Task: estimate the PBEsol on HSE06 geometries result for an O vacancy with added 2 F (charge 0; 6.6 Å into the amorphous In3GaZn2O8 from the interface; nearest its centre are In at 1.2 Å, F at 1.4 Å and O at 2.1 Å) in a stack of all-amorphous Al2O3-on-In3GaZn2O8 stack (remark: atoms' shifts narrowly missed their lab check; one small model of the interface; includes a wider rearrangement of the stack).
Answer: initial-state shift in the 3d binding energy of one indium atom caused by the defect centered 2.8 Å away -0.30 eV, initial-state shift in the 1s binding energy of one oxygen atom caused by the defect centered 2.9 Å away 0.68 eV, initial-state shift in the 2p binding energy of one zinc atom caused by the defect centered 3.0 Å away -0.05 eV, initial-state shift in the 1s binding energy of one oxygen atom caused by the defect centered 3.3 Å away -0.36 eV, initial-state shift in the 3d binding energy of one indium atom caused by the defect centered 3.3 Å away 0.31 eV and initial-state shift in the 1s binding energy of one oxygen atom caused by the defect centered 3.4 Å away -0.16 eV

Task: estimate the PBEsol on HSE06 geometries result for an As vacancy (charge +1; 1.9 Å into the In0.5Ga0.5As from the interface; nearest its centre are In at 2.3 Å, Ga at 2.6 Å and In at 3.1 Å) in a stack of cation-terminated In0.5Ga0.5As(001) capped with Al2O3 (remark: atoms' shifts narrowly missed their lab check; one small model of the interface; the alloy is an ordered stand-in).
Answer: initial-state shift in the 3d binding energy of one indium atom caused by the defect centered 4.3 Å away 0.00 eV, initial-state shift in the 3d binding energy of one arsenic atom caused by the defect centered 4.3 Å away 0.18 eV and initial-state shift in the 3d binding energy of one arsenic atom caused by the defect centered 4.4 Å away 0.14 eV